Calculated properties

formula	system	functional	remark	result
O dangling bond on an O with a single Hf neighbor near the interface of amorphous HfO2 on single-layer WS2	1.4 Å into the amorphous HfO2 from interface 1, total charge 0, reaction: O-H + H′2 → O-H′ + HH′	r²SCAN+rVV10	one path at one site in one model; more than one step, with one saddle converged; not checked against measurements	barrier for the forward reaction 1.59 eV; ETS − EFS 1.53 eV
an O vacancy near the interface of amorphous Al2O3 on amorphous InGaZn4O7	5.1 Å into the amorphous Al2O3 from interface 2, total charge +1, reaction: H in the O vacancy → the vacancy + H on a nearby anion	HISS	one path at one site in one model; may include a change elsewhere in the stack; not checked against measurements	barrier for the forward reaction 2.78 eV; ETS − EFS 1.08 eV; reaction energy, ΔE 1.70 eV
oxygen vacancy near the a-Al2O3/a-InGaZnO4 interface	2.0 Å into the amorphous Al2O3 from interface 1, total charge +1, reaction: H in the O vacancy → the vacancy + H on a nearby anion	DFT-r2SCAN	one path at one site in one model; not checked against measurements	barrier for the forward reaction 2.28 eV
threefold-coordinated Ge with a dangling bond, bonded to two Ge and one Si, near the interface of SiO2 on strain-relaxed Si0.25Ge0.75(001)	0.5 Å into the Si0.25Ge0.75 from interface 2, total charge +1, reaction: Ge-H + H on an anion → bare Ge + H2	DFT-r2SCAN	one path at one site in one model; the same calculation in HSE06 missed its lab check	barrier for the forward reaction 0.35 eV; ETS − EFS 0.35 eV; reaction energy, ΔE 0.01 eV